Simulation summary

[r2SCAN+rVV10] wurtzite Zn0.67Mg0.33O doped with Hf (2.08% of cation sites), charge-compensated by cation vacancies (2.08% of cation sites), stress-free, one quasi-random Zn30Mg16HfO48 cell, single domain (remark: this method missed its lab check): d33 piezoelectric coefficient = 36.3 pm/V, d31 piezoelectric coefficient = -13.9 pm/V, d15 piezoelectric coefficient = -9.5 pm/V, clamped-film piezoelectric coefficient d33,f along c = 14.40 pm/V
[hybrid DFT (HSE06)] wurtzite Al0.75Sc0.25N doped with 8.33% Y on the cation sites, stress-free, one quasi-random Al32Sc12Y4N48 cell, single domain (remark: the same calculation in r2SCAN+rVV10 missed its lab check): d33 piezoelectric coefficient = 19.3 pm/V, d31 piezoelectric coefficient = -7.2 pm/V, d15 piezoelectric coefficient = -3.0 pm/V, clamped-film piezoelectric coefficient d33,f along c = 10.86 pm/V
[DFT (PBEsol)] polar Pca2₁ Hf0.5Zr0.5O2 with cation-site fractions of 12.5% Sc and 12.5% Nb, stress-free, one quasi-random Hf12Zr12Sc4Nb4O64 cell, single domain, axis 1 the long one and 3 along the polarization as counted from fluorite (remark: not checked against measurements): d33 piezoelectric coefficient = -2.0 pm/V, d31 piezoelectric coefficient = -4.3 pm/V, d32 piezoelectric coefficient = -2.6 pm/V, d15 piezoelectric coefficient = -4.4 pm/V, d24 piezoelectric coefficient = 9.1 pm/V, clamped-film piezoelectric coefficient d33,f along c = -4.07 pm/V
[r2SCAN+rVV10] La:ZrO2 (polar Pca2_1, 12.5% cation substitution, dopants clustered on adjacent sites, compensating vacancies on 3.12% of O sites), stress-free, Zr28La4O62 cell, single domain, axis 1 the long one and 3 along the polarization as counted from fluorite (remark: not checked against measurements; the polar phase is strongly distorted; uncertain, as one strain is very soft): d33 piezoelectric coefficient = 12.0 pm/V, d31 piezoelectric coefficient = 23.5 pm/V, d32 piezoelectric coefficient = -20.5 pm/V, d15 piezoelectric coefficient = 46.9 pm/V, d24 piezoelectric coefficient = 17.8 pm/V
[hybrid DFT (HSE06)] wurtzite AlN doped with 16.7% B on the cation sites, with the dopants aligned in continuous columns along the c axis, stress-free, Al40B8N48 cell, single domain (remark: the same calculation in r2SCAN+rVV10 missed its lab check): d33 piezoelectric coefficient = 5.2 pm/V, d31 piezoelectric coefficient = -2.0 pm/V, d15 piezoelectric coefficient = -1.5 pm/V, clamped-film piezoelectric coefficient d33,f along c = 3.89 pm/V
[r2SCAN+rVV10] wurtzite AlN with Ga on 4.17% of the cation sites and Y on 4.17% of the cation sites, stress-free, one quasi-random Al44Ga2Y2N48 cell, single domain (remark: this method missed its lab check): d33 piezoelectric coefficient = 5.8 pm/V, d31 piezoelectric coefficient = -2.4 pm/V, d15 piezoelectric coefficient = -3.1 pm/V, clamped-film piezoelectric coefficient d33,f along c = 4.32 pm/V
[r2SCAN+rVV10] wurtzite Al0.67Sc0.33N doped with Hf (12.5% of cation sites), charge-compensated by cation vacancies (4.17% of cation sites), stress-free, one quasi-random Al24Sc16Hf6N48 cell, single domain (remark: this method missed its lab check; functionals disagree widely): d33 piezoelectric coefficient = 44.5 pm/V, clamped-film piezoelectric coefficient d33,f along c = 20.24 pm/V
[r2SCAN+rVV10] Y:HfO2 (polar Pca2_1, 12.5% cation substitution, dopants clustered on adjacent sites, compensating vacancies on 3.12% of O sites), stress-free, Hf28Y4O62 cell, single domain, axis 1 the long one and 3 along the polarization as counted from fluorite (remark: not checked against measurements; functionals disagree widely): d33 piezoelectric coefficient = 1.2 pm/V, clamped-film piezoelectric coefficient d33,f along c = 0.47 pm/V
[hybrid DFT (HSE06)] polar orthorhombic (Pca21) ZrO2 with Sb on 18.8% of the cation sites and compensating vacancies on 4.69% of the O sites, stress-free, one quasi-random Zr26Sb6O61 cell, single domain, axis 1 the long one and 3 along the polarization as counted from fluorite (remark: not checked against measurements; uncertain, as one strain is very soft): d33 piezoelectric coefficient = -3.7 pm/V, d31 piezoelectric coefficient = -12.0 pm/V, d32 piezoelectric coefficient = -6.8 pm/V, d15 piezoelectric coefficient = -26.4 pm/V, d24 piezoelectric coefficient = 4.8 pm/V
[DFT (PBEsol)] wurtzite AlN doped with 16.7% In on the cation sites, stress-free, one quasi-random Al40In8N48 cell, single domain (remark: the same calculation in r2SCAN+rVV10 missed its lab check): d33 piezoelectric coefficient = 5.7 pm/V, d31 piezoelectric coefficient = -2.6 pm/V, d15 piezoelectric coefficient = -3.9 pm/V, clamped-film piezoelectric coefficient d33,f along c = 4.14 pm/V
[DFT (r2SCAN)] polar orthorhombic (Pca21) ZrO2 with La on 6.25% of the cation sites, compensating vacancies on 1.56% of the O sites and uncompensated vacancies on 1.56% of the O sites, stress-free, one quasi-random Zr30La2O62 cell, single domain, axis 1 the long one and 3 along the polarization as counted from fluorite (remark: not checked against measurements; the gap is narrow, which makes responses unsure): d33 piezoelectric coefficient = -2.6 pm/V, d31 piezoelectric coefficient = -3.7 pm/V, d32 piezoelectric coefficient = -3.6 pm/V, d15 piezoelectric coefficient = -4.8 pm/V, d24 piezoelectric coefficient = 8.1 pm/V, clamped-film piezoelectric coefficient d33,f along c = -4.80 pm/V
[hybrid DFT (HSE06)] wurtzite Al0.67Sc0.33N with 12.5% Be on the cation sublattice compensated by V_N on 4.17% of N sites, stress-free, one quasi-random Al26Sc16Be6N46 cell, single domain (remark: the same calculation in r2SCAN+rVV10 missed its lab check): d33 piezoelectric coefficient = 30.3 pm/V, d31 piezoelectric coefficient = -10.1 pm/V, d15 piezoelectric coefficient = -1.5 pm/V, clamped-film piezoelectric coefficient d33,f along c = 16.28 pm/V
[DFT (LDA)] wurtzite AlN doped with 8.33% In on the cation sites, with the dopants aligned in continuous columns along the c axis, stress-free, Al44In4N48 cell, single domain (remark: the same calculation in r2SCAN+rVV10 missed its lab check): d33 piezoelectric coefficient = 5.7 pm/V, d31 piezoelectric coefficient = -2.5 pm/V, d15 piezoelectric coefficient = -3.5 pm/V, clamped-film piezoelectric coefficient d33,f along c = 4.22 pm/V
[DFT (r2SCAN)] magnesium- and tin-codoped wurtzite AlN, with 8.33% and 8.33% of cation sites occupied, respectively, stress-free, one quasi-random Al40Mg4Sn4N48 cell, single domain (remark: the same calculation in r2SCAN+rVV10 missed its lab check): d33 piezoelectric coefficient = 6.3 pm/V, d31 piezoelectric coefficient = -2.6 pm/V, d15 piezoelectric coefficient = -3.1 pm/V, clamped-film piezoelectric coefficient d33,f along c = 4.72 pm/V
[DFT (PBEsol)] wurtzite ZnS doped with 8.33% Mg on the cation sites, stress-free, one quasi-random Zn44Mg4S48 cell, single domain (remark: not checked against measurements): d33 piezoelectric coefficient = 2.6 pm/V, d31 piezoelectric coefficient = -1.6 pm/V, d15 piezoelectric coefficient = -4.2 pm/V, clamped-film piezoelectric coefficient d33,f along c = 1.55 pm/V
[hybrid DFT (HSE06)] polar Pca2₁ Hf0.5Zr0.5O2 with cation-site fractions of 12.5% Y and 12.5% Nb, stress-free, one quasi-random Hf12Zr12Y4Nb4O64 cell, single domain, axis 1 the long one and 3 along the polarization as counted from fluorite (remark: not checked against measurements): d33 piezoelectric coefficient = -2.4 pm/V, d31 piezoelectric coefficient = -10.3 pm/V, d32 piezoelectric coefficient = -2.4 pm/V, d15 piezoelectric coefficient = -6.7 pm/V, d24 piezoelectric coefficient = 7.8 pm/V, clamped-film piezoelectric coefficient d33,f along c = -5.01 pm/V
[DFT (LDA)] lithium- and hafnium-codoped wurtzite AlN, with 8.33% and 16.7% of cation sites occupied, respectively, stress-free, one quasi-random Al36Hf8Li4N48 cell, single domain (remark: the same calculation in r2SCAN+rVV10 missed its lab check): d33 piezoelectric coefficient = 20.8 pm/V, d31 piezoelectric coefficient = -7.5 pm/V, d15 piezoelectric coefficient = -4.4 pm/V, clamped-film piezoelectric coefficient d33,f along c = 12.12 pm/V
[DFT (LDA)] wurtzite AlN:Mg,Zr (12.5 cation% Mg, 12.5 cation% Zr, substituted as whole cation columns along c), stress-free, Al36Mg6Zr6N48 cell, single domain (remark: the same calculation in r2SCAN+rVV10 missed its lab check): d33 piezoelectric coefficient = 11.9 pm/V, d31 piezoelectric coefficient = -4.6 pm/V, d15 piezoelectric coefficient = -3.2 pm/V, clamped-film piezoelectric coefficient d33,f along c = 7.84 pm/V
[DFT (PBEsol)] strontium- and zirconium-codoped wurtzite AlN, with 12.5% and 12.5% of cation sites occupied, respectively, stress-free, one quasi-random Al36Sr6Zr6N48 cell, single domain (remark: the same calculation in r2SCAN+rVV10 missed its lab check): d33 piezoelectric coefficient = 10.3 pm/V, d31 piezoelectric coefficient = -4.5 pm/V, d15 piezoelectric coefficient = -5.0 pm/V, clamped-film piezoelectric coefficient d33,f along c = 6.26 pm/V
[DFT (PBEsol)] polar orthorhombic (Pca21) Hf0.5Zr0.5O2 with Yb on 18.8% of the cation sites and compensating vacancies on 4.69% of the O sites, stress-free, one quasi-random Hf13Zr13Yb6O61 cell, single domain, axis 1 the long one and 3 along the polarization as counted from fluorite (remark: not checked against measurements; the polar phase is strongly distorted): d33 piezoelectric coefficient = -1.1 pm/V, d31 piezoelectric coefficient = 1.9 pm/V, d32 piezoelectric coefficient = -1.9 pm/V, d15 piezoelectric coefficient = 3.7 pm/V, d24 piezoelectric coefficient = 12.5 pm/V, clamped-film piezoelectric coefficient d33,f along c = -1.16 pm/V
[DFT (LDA)] calcium- and tantalum-codoped wurtzite GaN, with 33.3% and 16.7% of cation sites occupied, respectively, stress-free, one quasi-random Ga24Ca16Ta8N48 cell, single domain (remark: the same calculation in r2SCAN+rVV10 missed its lab check; uncertain, as one strain is very soft; functionals disagree widely): d33 piezoelectric coefficient = 29.1 pm/V
[DFT (PBEsol)] polar orthorhombic (Pca21) Hf0.5Zr0.5O2 with Er on 18.8% of the cation sites and compensating vacancies on 4.69% of the O sites, stress-free, one quasi-random Hf13Zr13Er6O61 cell, single domain, axis 1 the long one and 3 along the polarization as counted from fluorite (remark: not checked against measurements; a more distorted form of the stress-free polar phase is lower; functionals disagree widely): d33 piezoelectric coefficient = -1.3 pm/V, clamped-film piezoelectric coefficient d33,f along c = -1.50 pm/V
[DFT (PBEsol)] polar orthorhombic (Pca21) HfO2 with Yb on 6.25% of the cation sites and compensating vacancies on 1.56% of the O sites, stress-free, one quasi-random Hf30Yb2O63 cell, single domain, axis 1 the long one and 3 along the polarization as counted from fluorite (remark: not checked against measurements): d33 piezoelectric coefficient = -1.9 pm/V, d31 piezoelectric coefficient = -2.1 pm/V, d32 piezoelectric coefficient = -2.0 pm/V, d15 piezoelectric coefficient = -2.2 pm/V, d24 piezoelectric coefficient = 7.6 pm/V, clamped-film piezoelectric coefficient d33,f along c = -3.23 pm/V
[hybrid DFT (HSE06)] polar Pca2₁ HfO2 with cation-site fractions of 3.12% Ca and 6.25% Nb, stress-free, one quasi-random Hf29Nb2CaO64 cell, single domain, axis 1 the long one and 3 along the polarization as counted from fluorite (remark: not checked against measurements): d33 piezoelectric coefficient = -1.5 pm/V, d31 piezoelectric coefficient = -4.9 pm/V, d32 piezoelectric coefficient = -1.6 pm/V, d15 piezoelectric coefficient = -3.6 pm/V, d24 piezoelectric coefficient = 6.4 pm/V, clamped-film piezoelectric coefficient d33,f along c = -3.20 pm/V
[DFT (PBEsol)] wurtzite Al0.67Sc0.33N doped with Ti (6.25% of cation sites), charge-compensated by cation vacancies (2.08% of cation sites), stress-free, one quasi-random Al28Sc16Ti3N48 cell, single domain (remark: the same calculation in r2SCAN+rVV10 missed its lab check): d33 piezoelectric coefficient = 65.2 pm/V, d31 piezoelectric coefficient = -21.5 pm/V, d15 piezoelectric coefficient = -1.2 pm/V, clamped-film piezoelectric coefficient d33,f along c = 24.68 pm/V
[hybrid DFT (HSE06)] wurtzite GaN doped with 41.7% Gd on the cation sites, stress-free, one quasi-random Ga28Gd20N48 cell, single domain (remark: the same calculation in r2SCAN+rVV10 missed its lab check): d33 piezoelectric coefficient = 17.5 pm/V, d31 piezoelectric coefficient = -8.0 pm/V, d15 piezoelectric coefficient = -6.0 pm/V, clamped-film piezoelectric coefficient d33,f along c = 8.37 pm/V
[DFT (LDA)] wurtzite AlN doped with 8.33% B on the cation sites, stress-free, one quasi-random Al44B4N48 cell, single domain (remark: the same calculation in r2SCAN+rVV10 missed its lab check): d33 piezoelectric coefficient = 5.5 pm/V, d31 piezoelectric coefficient = -2.3 pm/V, d15 piezoelectric coefficient = -2.6 pm/V, clamped-film piezoelectric coefficient d33,f along c = 4.10 pm/V
[DFT (PBEsol)] polar orthorhombic (Pca21) HfO2 with Eu on 12.5% of the cation sites and compensating vacancies on 3.12% of the O sites, stress-free, one quasi-random Hf28Eu4O62 cell, single domain, axis 1 the long one and 3 along the polarization as counted from fluorite (remark: not checked against measurements): d33 piezoelectric coefficient = -1.3 pm/V, d31 piezoelectric coefficient = 2.6 pm/V, d32 piezoelectric coefficient = -3.3 pm/V, d15 piezoelectric coefficient = 5.4 pm/V, d24 piezoelectric coefficient = 9.4 pm/V, clamped-film piezoelectric coefficient d33,f along c = -1.72 pm/V
[DFT (PBEsol)] wurtzite ZnO doped with Ga (8.33% of cation sites), charge-compensated by cation vacancies (4.17% of cation sites), stress-free, one quasi-random Zn42Ga4O48 cell, single domain (remark: the same calculation in r2SCAN+rVV10 missed its lab check; the gap is narrow, which makes responses unsure): d33 piezoelectric coefficient = 12.5 pm/V, d31 piezoelectric coefficient = -6.2 pm/V, d15 piezoelectric coefficient = -13.2 pm/V, clamped-film piezoelectric coefficient d33,f along c = 6.48 pm/V
[DFT (PBEsol)] wurtzite Zn0.67Mg0.33O doped with Al (4.17% of cation sites), charge-compensated by cation vacancies (2.08% of cation sites), stress-free, one quasi-random Zn29Mg16Al2O48 cell, single domain (remark: the same calculation in r2SCAN+rVV10 missed its lab check): d33 piezoelectric coefficient = 15.9 pm/V, d31 piezoelectric coefficient = -7.2 pm/V, d15 piezoelectric coefficient = -11.3 pm/V, clamped-film piezoelectric coefficient d33,f along c = 8.08 pm/V
[hybrid DFT (HSE06)] polar orthorhombic (Pca21) ZrO2 with Sr on 6.25% of the cation sites and compensating vacancies on 3.12% of the O sites, with the dopants filling adjacent cation planes in turn, normal to the polar phase's b axis, stress-free, Zr30Sr2O62 cell, single domain, axis 1 the long one and 3 along the polarization as counted from fluorite (remark: not checked against measurements): d33 piezoelectric coefficient = -1.1 pm/V, d31 piezoelectric coefficient = -5.8 pm/V, d32 piezoelectric coefficient = -2.8 pm/V, d15 piezoelectric coefficient = -13.7 pm/V, d24 piezoelectric coefficient = 4.2 pm/V, clamped-film piezoelectric coefficient d33,f along c = -3.38 pm/V
[DFT (r2SCAN)] polar orthorhombic (Pca21) HfO2 with Si on 3.12% of the cation sites and uncompensated vacancies on 3.12% of the O sites, stress-free, one quasi-random Hf31SiO62 cell, single domain, axis 1 the long one and 3 along the polarization as counted from fluorite (remark: not checked against measurements): d33 piezoelectric coefficient = -2.6 pm/V, d31 piezoelectric coefficient = -3.3 pm/V, d32 piezoelectric coefficient = -1.0 pm/V, d15 piezoelectric coefficient = -2.9 pm/V, d24 piezoelectric coefficient = 9.6 pm/V, clamped-film piezoelectric coefficient d33,f along c = -3.81 pm/V